{"formula": "Sn3SSe5", "sg": "P3m1", "xc": "optB88-vdW", "volume per atom [Å³/atom]": 26.2}
{"formula": "FePtNi10", "sg": "C2/m", "case": "-2.4% uniaxial strain along [010]", "xc": "PBEsol+SOC", "N(E) within ~0.4 eV of E_F [states/eV per atom]": 1.313, "largest local spin magnetic moment μ_spin [Bohr magnetons]": 2.910, "magnitude of the largest atomic orbital magnetic moment [Bohr magnetons]": 0.094}
{"formula": "CaCo2SiPb", "sg": "I4mm", "xc": "hybrid DFT (HSE06)", "E_form [eV atom⁻¹]": -0.04}
{"formula": "Ca2NiPtGa", "sg": "Imm2", "xc": "MACE-MPA-0 (machine-learned potential)", "E_form [eV atom⁻¹]": -0.69}
{"formula": "Zr2NiSi2", "sg": "Immm", "xc": "DFT-PBEsol", "N(E) within ~0.2 eV of E_F [states/eV per atom]": 0.688, "Hill shear modulus [GPa]": 108.0, "isotropic Young's modulus in the Voigt–Reuss–Hill (VRH) scheme [GPa]": 266.2, "polycrystalline Poisson's ratio ν (Hill average)": 0.233, "longitudinal wave speed c_L in a polycrystal [km/s]": 7.008, "transverse sound velocity v_t of the polycrystalline aggregate [km/s]": 4.137}
{"formula": "Ti5MoCo4", "sg": "P4/mmm", "case": "+1.5% biaxial strain in the (110) plane, other dimensions held", "xc": "hybrid DFT (HSE06)", "N(E) within ~0.2 eV of E_F [states/eV per atom]": 0.675, "energy relative to the unstrained structure [meV/atom]": 7.828, "average in-plane normal stress (+ tensile, − compressive) [GPa]": 5.971}
{"formula": "YSeO3F", "sg": "P21/m", "case": "+1.5% uniaxial strain along [100], other dimensions held", "xc": "DFT-PBEsol", "lowest zone-centre optic mode frequency (negative when imaginary) [cm-1]": 49.19, "mean high-frequency relative permittivity": 3.013, "polarization-averaged long-wavelength refractive index": 1.736}
{"formula": "Cu2SnTe3", "sg": "Imm2", "case": "+0.8% biaxial strain in the (001) plane", "xc": "PET-MAD-S 1.6 (machine-learned potential)", "remark": "without LO-TO splitting", "ω_max(Γ) [cm-1]": 183}
{"formula": "WPt2", "sg": "Cmcm", "xc": "DFT (LDA)", "calculated band gap E_g [eV]": 0.00}
{"formula": "NaCdPSe4", "sg": "I-4", "xc": "DFT-PBEsol", "m_h* (harmonic average over directions) [m_0]": 1.255}
{"formula": "WPtS3Te", "sg": "P3m1", "case": "on the lattice of VPtS3Te", "xc": "r²SCAN+rVV10", "⟨d_NN⟩ [Å]": 2.460, "average nearest-neighbor distance at the 3-coordinate W site [Å]": 2.422}
{"formula": "ordered Mg0.5Zn1.5Pd", "sg": "P6/mmm", "xc": "DFT (LDA)", "remark": "without LO-TO splitting", "ω_max(Γ) [cm-1]": 340}